Calculated properties

MgO₆PuRh in P-31c, No. 163 | r²SCAN | density-of-states mass of conduction electrons 13 mₑ | CB effective density of states at 300 K 1.2e+21 per cm³ | energy offset of the next same-spin conduction band 0.07 eV | hole mass 3.2 mₑ | DOS effective mass m*_DOS (holes) 5.6 mₑ | effective density of states at the valence band edge at 300 K 3.4e+20 per cm³
Sr3Os2O10 in C2/m | r²SCAN | density-of-states mass of conduction electrons 5.0 mₑ | CB effective density of states at 300 K 2.8e+20 per cm³ | energy separation to the next conduction band 0.53 eV | hole mass 2.5 mₑ | DOS effective mass m*_DOS (holes) 9.3 mₑ | effective density of states at the valence band edge at 300 K 7.1e+20 per cm³
Cl₄EuNa in P2/c, No. 13 | r²SCAN+rVV10 | density-of-states mass of conduction electrons 4.1 mₑ | CB effective density of states at 300 K 2.1e+20 per cm³ | energy offset of the next same-spin conduction band 0.05 eV | energy of the opposite-spin conduction band minimum above the CBM 4.09 eV | hole mass 2.9 mₑ | DOS effective mass m*_DOS (holes) 2.4 mₑ
TlPb2InBr6 in R3 | r²SCAN+rVV10 | density-of-states mass of conduction electrons 7.4 mₑ | CB effective density of states at 300 K 5e+20 per cm³ | energy separation to the next conduction band 0.00 eV | hole mass 2.4 mₑ | DOS effective mass m*_DOS (holes) 2.3 mₑ | effective density of states at the valence band edge at 300 K 8.7e+19 per cm³
Cr₂LiO₆Ta in R3, No. 146 | r²SCAN+U | density-of-states mass of conduction electrons 6.1 mₑ | CB effective density of states at 300 K 3.8e+20 per cm³ | energy offset of the next same-spin conduction band 0.14 eV | hole mass 18 mₑ | DOS effective mass m*_DOS (holes) 25 mₑ | effective density of states at the valence band edge at 300 K 3.1e+21 per cm³
InAlTe2 in I-42d | r²SCAN+rVV10 | density-of-states mass of conduction electrons 0.99 mₑ | CB effective density of states at 300 K 2.5e+19 per cm³ | energy separation to the next conduction band 0.45 eV | hole mass 0.58 mₑ | DOS effective mass m*_DOS (holes) 0.88 mₑ | effective density of states at the valence band edge at 300 K 2.1e+19 per cm³
NaNdP4O12 in P21/c | r²SCAN | density-of-states mass of conduction electrons 0.65 mₑ | CB effective density of states at 300 K 1.3e+19 per cm³ | energy separation to the next conduction band 0.30 eV | hole mass 9.3 mₑ | DOS effective mass m*_DOS (holes) 11 mₑ | effective density of states at the valence band edge at 300 K 9e+20 per cm³
Ba₃Se₇Zr₂ in I4/mmm, No. 139 | r²SCAN+rVV10 | density-of-states mass of conduction electrons 0.67 mₑ | CB effective density of states at 300 K 1.4e+19 per cm³ | energy separation to the next conduction band 0.05 eV | hole mass 0.87 mₑ | DOS effective mass m*_DOS (holes) 1.5 mₑ | effective density of states at the valence band edge at 300 K 4.7e+19 per cm³
Ag₂MnSnTe₄ in I-42m, No. 121 | r²SCAN+rVV10 | density-of-states mass of conduction electrons 0.13 mₑ | CB effective density of states at 300 K 1.2e+18 per cm³ | energy offset of the next same-spin conduction band 1.02 eV | hole mass 0.73 mₑ | DOS effective mass m*_DOS (holes) 1.5 mₑ | effective density of states at the valence band edge at 300 K 4.5e+19 per cm³
F₆FeMg₂ in P4₂/mnm, No. 136 | r²SCAN+U | density-of-states mass of conduction electrons 42 mₑ | CB effective density of states at 300 K 6.7e+21 per cm³ | energy offset of the next same-spin conduction band 0.00 eV | energy of the opposite-spin conduction band minimum above the CBM 0.07 eV | DOS effective mass m*_DOS (holes) 33 mₑ | effective density of states at the valence band edge at 300 K 4.8e+21 per cm³
Tl3Ce2PuS6 in C2/m | r²SCAN+rVV10 | density-of-states mass of conduction electrons 7.2 mₑ | CB effective density of states at 300 K 4.8e+20 per cm³ | energy offset of the next same-spin conduction band 0.03 eV | energy of the opposite-spin conduction band minimum above the CBM 0.80 eV | DOS effective mass m*_DOS (holes) 14 mₑ | effective density of states at the valence band edge at 300 K 1.3e+21 per cm³
C15H16N2O5S in P-1 | r²SCAN+rVV10 | density-of-states mass of conduction electrons 13 mₑ | CB effective density of states at 300 K 1.2e+21 per cm³ | energy separation to the next conduction band 0.00 eV | hole mass 38 mₑ | DOS effective mass m*_DOS (holes) 14 mₑ | effective density of states at the valence band edge at 300 K 1.3e+21 per cm³
C₆CaN₆O₆Ra₂ in R-3, No. 148 | r²SCAN | density-of-states mass of conduction electrons 9.1 mₑ | CB effective density of states at 300 K 6.9e+20 per cm³ | energy separation to the next conduction band 0.00 eV | hole mass 7.9 mₑ | DOS effective mass m*_DOS (holes) 16 mₑ | effective density of states at the valence band edge at 300 K 1.6e+21 per cm³
BaAgTeCl in P4/nmm | r²SCAN+rVV10 | density-of-states mass of conduction electrons 0.40 mₑ | CB effective density of states at 300 K 6.2e+18 per cm³ | energy separation to the next conduction band 0.58 eV | hole mass 0.84 mₑ | DOS effective mass m*_DOS (holes) 1.8 mₑ | effective density of states at the valence band edge at 300 K 6e+19 per cm³
Ba₂CrNbO₆ in P6₃/mmc, No. 194 | r²SCAN+U | density-of-states mass of conduction electrons 3.6 mₑ | CB effective density of states at 300 K 1.7e+20 per cm³ | energy offset of the next same-spin conduction band 0.00 eV | hole mass 7.3 mₑ | DOS effective mass m*_DOS (holes) 14 mₑ | effective density of states at the valence band edge at 300 K 1.3e+21 per cm³
CdO₆Sr₂Te in P2₁/c, No. 14 | r²SCAN | density-of-states mass of conduction electrons 0.42 mₑ | CB effective density of states at 300 K 6.7e+18 per cm³ | energy separation to the next conduction band 2.30 eV | hole mass 4.0 mₑ | DOS effective mass m*_DOS (holes) 5.8 mₑ | effective density of states at the valence band edge at 300 K 3.5e+20 per cm³